Computed values

Calculations on the (001) surface of Ca2Ag3In2 in C2/m (13.1 Å film) with r²SCAN yield an electron work function of 3.8 eV.

With GGA-PBEsol, we obtain for a (112̄0)-oriented surface of AlC₂Cr₄In in No. 187 (4.3-Å-thick slab) a net spin moment of 0.4 μB/atom.

With SCAN+rVV10, we obtain for a sheet of Ca2HgI4 in R-3m (2 layers) an ionisation energy of 6.5 eV.

Calculations on a (112̄0)-oriented surface of Cd₄HgS₂Se₃ in No. 160 (6.4-Å-thick slab) with BLYP yield an ionisation energy of 5.4 eV.

With HSE, we obtain for a (001)-oriented surface of Al₂Ru in No. 139 (12.6-Å-thick slab) (remark: doubtful) an electron work function of 2.7 eV.

Calculations on Au₂GaSn₂ in No. 36 with r²SCAN yield a cell volume per atom of 24 Å³/atom.

Calculations on a mercury substitutional on cadmium (Hg_Cd) in CdTe₄Zn₃ in No. 1 (1/4 substitution) with PET-OMat-S+D3(BJ) (machine-learned potential) yield a substitutional energy of 0.6 eV.

With HSE, we obtain for calcium orthostannate in No. 139 a calculated bandgap energy of 4.6 eV. In experiments on Ca2SnO4 (Pbam), the band gap is 5.05 eV.